Within PBEsol ΔSCF on r²SCAN+rVV10 geometries, a surface Ti atom (bonded to 5 N, and to O of the adsorbate; 0.5 Å above the adsorbate-free surface's top heavy atom; one of 3 alike) beside reacted O3 (split into 3 × O (on Ti)) on clean (100) surface of TiN (surface coverage 0.86 nm⁻²) (remark: its lab check passed, but had no case like this; its calibration, in a metal, may not carry over; other products may be lower) is found to have a BE(Ti 2p3/2) relative to the Fermi edge with single-line experimental calibration of 454.76 eV. Within r²SCAN ΔSCF on r²SCAN+rVV10 geometries, a surface Ti atom (bonded to 2 H and 8 Si, and to Si of the adsorbate; 0.1 Å above the adsorbate-free surface's top heavy atom) beside reacted trisilylamine (split into H8NSi3 (on Si and Ti) and H (on Si and Ti)) on clean C54-TiSi2(001) (surface coverage 0.64 nm⁻²) (remark: its lab check passed, but had no case like this; the thin slab distorts; the surface is metastable, as it has a lower form; its calibration, in a metal, may not carry over; other products may be lower) is found to have a BE(Ti 2p3/2) relative to the Fermi edge with single-line experimental calibration of 454.01 eV.